Calculated properties

With r2SCAN+D3(BJ), we obtain for ZnHg4Se5(11-20) in No. 160 (slab thickness = 8.5 Å) an electron affinity of 4.58 eV.
With DFT (PBEsol), we obtain for Ti2Hf2CN3 in No. 166 a density of states within about 0.4 eV of the Fermi level of 0.293 states/eV per atom.
With DFT (PBEsol), we obtain for the (10-10) facet of hafnium carbide (HfC) in No. 186 (slab thickness = 9.8 Å) (remark: doubtful: the gap is so narrow that the bands may be crossed or inverted) a calculated smallest direct gap of 0.275 eV.
With DFT (r2SCAN), we obtain for MoW2Ge2Si4(100) in No. 42 (slab thickness = 4.6 Å) a mean distance to the nearest neighbour of 2.545 Å, a distance between the film's outermost nuclei of 3.207 Å and a shortest distance between two atoms of 2.444 Å.
With DFT (PBE), we obtain for FeB-type titanium monosilicide(100) (slab thickness = 12.9 Å) (remark: doubtful: it includes the strain energy of another functional's geometry) a surface energy of 2.39 J/m2.
Calculations on W3ZrHf2N6 in No. 174 with DFT (PBE) yield a density of states within about 0.4 eV of the Fermi level of 0.119 states/eV per atom.
With DFT (PBE), we obtain for the (010) surface of Sb2SeTe2 in Cm (4.2 Å film) a surface energy of 0.13 J/m2.
Calculations on AlScYN3(11-20) in No. 156 (slab thickness = 6.4 Å) with DFT (r2SCAN) yield an ionization potential of 3.45 eV.
With DFT (PBE), we obtain for Se_P in Ga3PAs2 in No. 156 (substituted fraction x = 1/4) a lattice constant a of 4.061 Å, a lattice constant c of 9.826 Å, a mean distance from the doped site to its 4 nearest neighbours of 2.611 Å and a change in volume per atom of 2.990 %.
Calculations on the (11-20) surface of Mg3ZnO4 in R-3m (7.5 Å film) with DFT-LDA yield an ionization potential of 4.89 eV.
Calculations on V_N^{0} (next to 6 Hf) in ZrHf3N4 in No. 221 (simulation box of 32 atoms) with optB88-vdW yield a density of states within about 0.4 eV of the Fermi level of 0.317 states/eV per atom.
With DFT (PBEsol), we obtain for V_Ge^{0} in SiGe in No. 194 (simulation box of 32 atoms) a mean outward shift of the defect site's first shell of neighbours of -0.171 Å and a largest shift of a host atom of 0.398 Å.